DFT results

crystal	symmetry	theory	result
HfNi5	F-43m	r²SCAN	bulk modulus 205 GPa
Ca$_{4}$Ag$_{2}$AuZn	R$\bar{3}$m	r²SCAN	interband ε2 (0.5 eV) 44; interband ε2 (0.75 eV) 11; interband ε2 (1 eV) 4.6; interband ε2 (1.25 eV) 2.5; interband ε2 (1.5 eV) 2.4; interband ε2 (2 eV) 5.6
C12H15NOS	P-1	r2SCAN+rVV10	volume 8.8 Å³/atom
Rb$_{2}$In$_{3}$	I4/mmm	r²SCAN	r2SCAN gap without the coupling 0.28 eV
BiNb$_{3}$O$_{9}$	P2$_{1}$/m	r²SCAN	field gradient Vzz (Bi) 14.5 ×10²¹ V/m²; field gradient's asymmetry (Bi) 0.25; quadrupole coupling size (Bi) 148 MHz; highest NQR line (Bi) 24.5 MHz
Zr3Ir2AuAl3	P-62m	r²SCAN	wavelength (dip in reflectance) 410 nm; reflectance (dip in reflectance) 47 %
CeCu5Sn	Pnma, no. 62	r²SCAN	states at Fermi level with spin-orbit coupling 0.42 per eV per atom
La$_{5}$AuGa$_{4}$	P4/mmm	r²SCAN	absorption of a small sphere in water (400 to 700 nm) 18 μm²/μm³; absorption of a small sphere in water (700 to 1350 nm) 3.8 μm²/μm³
NbNi2Pt2	C2/c	r²SCAN	permittivity at 633 nm (ε1) 2.6; permittivity at 633 nm (ε2) 36
CaLaAg2	P4/mmm	r²SCAN	permittivity at 633 nm (ε1) -2.8; permittivity at 633 nm (ε2) 9.7
Rb$_{6}$CaCl$_{8}$	R$\bar{3}$	r2SCAN+rVV10	mean electron mass 0.48 m_e
C10H8O2	P-1	r2SCAN + SOC	valence spin splitting 0.00 meV; valence spin splitting coefficient α 0.00 eV Å; conduction spin splitting 0.00 meV; conduction spin splitting coefficient α 0.00 eV Å